DFT results

DD-RSH-CAM run on RbPtO6I (P312, #149), with the lattice vectors of KPtO6I finished: calculated band gap = 5.79 eV
DFT (LDA) run on intermetallic MoNiSn (P63/mmc, #194) (remark: doubtful: it includes the strain energy of another functional's geometry) finished: formation energy = 0.03 eV per atom
DFT-PBEsol run on Rb2AuCuTe2 (C2/m) finished: lowest optical phonon at the zone centre (negative if imaginary) = 14.67 cm⁻¹, mean electronic relative permittivity = 5.705, long-wavelength refractive index (mean over directions) = 2.389
r2SCAN+D3(BJ) run on intermetallic PdCu2 (C2/m, #12), pressurized to 8 GPa finished: calculated band gap = 0.00 eV